First-principles data

* gas-phase oxidative addition Pt(acac)2 + HCl → PtH(acac)2Cl, acac: acetylacetonate: ωB97X-D3(BJ) Hirshfeld charge of Pt in the first reactant 0.34 e, Cl–H interatomic distance for the bond undergoing reaction in the second reactant 1.28 Å, BO_Mayer(Cl–H) of the reacting bond in reactant 2 0.99, Hirshfeld charge on Cl in the second reactant -0.13 e
* SiO2 on Si(001), Si atom (bonded to 1 N at 1.83 Å and 3 Si at 2.36 to 2.45 Å; bonded to the added N; 1.9 Å into the Si from the interface) at a Si dangling bond (backed by three Si, a model of the Pb1 centre) with N in place of the Si (charge 0; 1.2 Å into the Si from the interface) in a stack: PBEsol ΔSCF on HSE06 geometries (remark: atoms' shifts narrowly missed their lab check; one small model of the interface; the frozen core made Si's shifts 12% too large in test molecules) Si 2p binding energy minus its mean over interior atoms of the silicon without the defect 0.79 eV, ΔE_init(Si 2p) relative to the mean binding energy inside the defect-free Si 0.65 eV, Si 2p BE shift due to core-hole screening, relative to the mean line inside the Si in the absence of the defect 0.14 eV
* m-HfO2, W interstitial defect (W(i)): r²SCAN with HSE06 band edges (remark: a lower state may be missing; an unsure finite-size correction) zero-phonon energy for hole capture at a centre of charge +2 3.03 eV, d_FC (hole capture, initial charge state +2) 0.86 eV, ⟨ħω⟩ (h⁺ capture, initial q = +2) 59 meV, lower bound on the Huang–Rhys factor S for hole capture in charge state +2 14.6, classical NMP hole-capture barrier (initial charge state +2) 1.36 eV, PL FWHM (300 K, hole capture, initial charge +2) 0.59 eV
* I in place of one Ir atom 3.5 Å below the Si-terminated IrSi(011) surface, axes b < a < c: BEEF-vdW on rescaled rev-vdW-DF2 geometries (remark: the same calculation in rev-vdW-DF2 missed its lab check on pure metals; a whole plane shifted sideways, so it may depend on the slab's size; metastable, as a structure with a displaced host atom lies lower) formation energy of substitutional I on the Ir site relative to HI(g) − 1/2 H2(g) and Ir(s) 4.77 eV
* clean (110) facet of W, reaction Mo(MeCp)(CO)2(NO) → O* + C8H7MoNO2* (Mo(MeCp)(CO)2(NO) = dicarbonyl(methylcyclopentadienyl)(nitrosyl)molybdenum) at a full inhibitor layer of acetic acid (bound by AcOH → C2H3O2* + ½ H2; 7.4 per nm²), less one molecule per cell,, 1.48 nm² periodic slab model: r²SCAN+rVV10 (remark: not checked against measurements; a product has no bond to the surface, and might desorb; its electronic state is in doubt) ΔE, separated reactants → adsorbed products -1.36 eV
* first intermediate in the aqueous cleavage of the Si-Si bond of Si(SiH3)(OH)F-SiH3 (a cluster model of silicon) by HF, 3 further explicit waters, etchant at 1 mol/L, associative path; at this point: adduct: B3LYP-D4/C-PCM d(Si–Si) for the bond to the leaving group 2.356 Å
* 4H-SiC (P63mc), As on Si's site next to a vacancy of C, on the hexagonal site of C and the hexagonal site of Si, net spin 0 μB at charge +1 and 1 μB at charge 0: DD-r²SCAN + one-dimensional multiphonon theory with HSE06 coupling (remark: the carrier changes its orbital on the way; other routes probably dominate; such values missed their lab check badly, and real capture can be far faster) direct non-radiative multiphonon capture cross-section for holes at 300 K, defect initially in charge state 0 1.2e-24 cm²
* clean (111) facet of Cu, reaction Hf(NEtMe)4 → Hf(NEtMe)3* + NEtMe* (Hf(NEtMe)4 = tetrakis(ethylmethylamido)hafnium) at a full inhibitor layer of butylphosphonic acid (bound by BuPO3H2 → PC4H10O3* + ½ H2; 5.4 per nm²), less one molecule per cell,, 1.48 nm² surface unit cell, gas-phase pressure of 10 Pa: transition-state theory on optB88-vdW//r²SCAN+rVV10 (remark: not checked against measurements; a surface atom is drawn up, over an unknown barrier; from a constrained structure, not a true saddle; the final products' energy is unknown; the inhibitors move aside, over an unknown barrier; the reference layer relaxed to a lower form; with estimated vibrations) log₁₀ of the net reaction rate per surface site (s⁻¹) at 150 °C, side reactions ignored -36.6, log₁₀ of the net reaction rate per surface site (s⁻¹) at 250 °C, side reactions ignored -30.7, log₁₀ of the net reaction rate per surface site (s⁻¹) at 350 °C, side reactions ignored -26.7